Calculated properties

Formula  Symmetry  System  Functional  Remark  Result
TlAgSe  Pnma  hole carriers  HSE06 + spin-orbit coupling  -  maximum power factor divided by relaxation time at room temperature 16 ×10¹⁰ W/(m K² s); maximum power factor divided by relaxation time at 600 K 43 ×10¹⁰ W/(m K² s); maximum power factor divided by relaxation time at 900 K 75 ×10¹⁰ W/(m K² s)
AgZnAsO4  I-4  -  r²SCAN  -  u_rms of O along c at 298 K 0.166 Å; rms thermal displacement of O atoms normal to the c axis at 298 K 0.129 Å
PdAu15  P-6m2  -  r²SCAN  -  u_rms of Pd along c at 298 K 0.103 Å; rms thermal displacement of Pd atoms normal to the c axis at 298 K 0.097 Å; u_rms of Au along c at 298 K 0.107 Å; rms thermal displacement of Au atoms normal to the c axis at 298 K 0.099 Å
CsNa2BO3  Pmmn  -  r²SCAN  without LO-TO splitting  highest optical phonon frequency at Γ 1233 cm^-1
BiRuO4  C2/c  at 600 K  r²SCAN  -  50% quantile of the κL-weighted phonon frequency distribution 58 cm^-1; 90% quantile of the κL-weighted phonon frequency distribution 288 cm^-1
Na2MoBr6  R-3  -  r2SCAN+U+rVV10  -  average on-site harmonic force constant for sodium 32 N/m; average on-site harmonic force constant for molybdenum 217 N/m; average on-site harmonic force constant for bromine 67 N/m
ordered Ga0.75Al0.25N  Cm  -  r²SCAN  -  dE_g/dT due to thermal expansion at room temperature -0.10 meV/K; lattice expansion contribution to the zero-point renormalization of the band gap -60 meV; thermal expansion contribution to the band gap renormalization at room temperature (including zero-point expansion) -73 meV
AuSbSe  C2/c  -  r2SCAN and r2SCAN+rVV10  -  optical dielectric constant 25.7; ε0 − ε∞ 4.98; optical index n 5.07; birefringence δ 0.931; normal-incidence reflectivity from ε∞ 0.449; electronic dipole polarizability 15.7 Å³ per formula unit
SrZnSi  P63/mmc  -  HSE06 + spin-orbit coupling  -  undoped conductivity σ along lattice vector a divided by scattering time τ at room temperature 42 ×10¹⁸ per Ω m s; undoped conductivity σ along lattice vector a divided by scattering time τ at 600 K 47 ×10¹⁸ per Ω m s; undoped conductivity σ along lattice vector a divided by scattering time τ at 900 K 55 ×10¹⁸ per Ω m s; ratio of c-axis electrical conductivity to relaxation time at room temperature without doping 9.0 ×10¹⁸ per Ω m s; ratio of c-axis electrical conductivity to relaxation time at 600 K without doping 11 ×10¹⁸ per Ω m s; ratio of c-axis electrical conductivity to relaxation time at 900 K without doping 13 ×10¹⁸ per Ω m s
BiCoTeO6  P-31c  at 600 K  r2SCAN+U  -  median mean free path Λ of thermal energy carriers 9.6 nm; median group velocity vg of the heat carriers 2.4 km/s; median heat-carrier lifetime 5.4 ps
MgZnS2  Pmn21  -  r²SCAN  -  optical dielectric constant 4.52; ε0 − ε∞ 2.90; optical index n 2.13; birefringence δ 0.036; normal-incidence reflectivity from ε∞ 0.130; electronic dipole polarizability 10.9 Å³ per formula unit
Ti3SnO7  P21/m  electrons  r2SCAN + spin-orbit coupling  -  S at carrier concentration 1e+18 cm⁻³ and T = 600 K -767 μV K⁻¹; S at carrier concentration 1e+19 cm⁻³ and T = 600 K -569 μV K⁻¹; S at carrier concentration 1e+20 cm⁻³ and T = 600 K -371 μV K⁻¹; S at carrier concentration 1e+21 cm⁻³ and T = 600 K -179 μV K⁻¹
SrNb4O6  P4/mmm  -  r²SCAN  without LO-TO splitting  highest optical phonon frequency at Γ 721 cm^-1
Ag2HgGeO4  Fmm2  -  r²SCAN  has imaginary modes; may be too low, without LO-TO splitting  largest phonon frequency in the Brillouin zone 733 cm^-1
Al2(SeO3)3  P63/m  -  r²SCAN  -  average on-site harmonic force constant for aluminum 301 N/m; average on-site harmonic force constant for selenium 594 N/m; average on-site harmonic force constant for oxygen 276 N/m
β-KBiP2Se6  -  -  r2SCAN and r2SCAN+rVV10  -  optical dielectric constant 7.42; ε0 − ε∞ 12.9; optical index n 2.72; birefringence δ 0.252; normal-incidence reflectivity from ε∞ 0.214; electronic dipole polarizability 43.9 Å³ per formula unit